{"formula": "tetragonal LaLuO8V2", "sg": "I-4m2", "case": "-1.6% isotropic strain within the (100) plane", "xc": "optB88-vdW", "computed E_gap [eV]": 2.95}
{"formula": "tetragonal AgAl2Se4", "sg": "P-42m", "xc": "HSE06", "computed E_gap [eV]": 0.00}
{"formula": "rhombohedral CoS6Ti3", "sg": "R3", "case": "R3 configuration, 45% heteroatomic pairs", "xc": "HSE06", "remark": "doubtful", "computed E_gap [eV]": 0.00, "experiment": "Co0.3333TiS2 (alloy): band gap = 0 eV (a metal, no gap)"}
{"formula": "triclinic C30H36Br2N2O4", "sg": "P-1", "xc": "RS-DDH", "computed E_gap [eV]": 4.01}
{"formula": "orthorhombic-II HfO2", "case": "+2% uniaxial deformation along [010]", "xc": "HSE06", "computed E_gap [eV]": 5.17, "experiment": "unstrained HfO2 (monoclinic, P21/c): band gap = 5.7 eV"}
{"formula": "monoclinic Cl4Si", "sg": "C2/c", "xc": "LDA", "computed E_gap [eV]": 5.73}
{"formula": "Rb2KNb3O9", "sg": "P3m1", "xc": "revPBE0", "computed E_gap [eV]": 4.86}
{"formula": "cubic GeO6PbTi2", "sg": "Fm-3m", "case": "under 8 GPa pressure", "xc": "PBEsol+SOC", "computed E_gap [eV]": 1.68}
{"formula": "rhombohedral F6FeRb", "sg": "R-3m", "case": "↑↑↓", "xc": "LDA+U", "computed E_gap [eV]": 1.83}
{"formula": "tetragonal Ag5TaZn4", "sg": "P4/mmm", "xc": "PBEsol", "computed E_gap [eV]": 0.00}
{"formula": "Sc3AsS", "sg": "P21/m", "xc": "r2SCAN", "computed E_gap [eV]": 0.00}
{"formula": "HNiOCl", "sg": "Cm", "case": "spins up-up-down", "xc": "GW (G₀W₀@HSE06)", "computed E_gap [eV]": 6.09}